Calculated properties

compound & symmetry & theory & mean bond length at the O site for 4-fold coordination [Å] & mean bond length at the S site for 4-fold coordination [Å] \\
\hline
O$_{2}$STi$_{2}$ & C2, no. 5 & PBEsol & 2.102 & 2.338 \\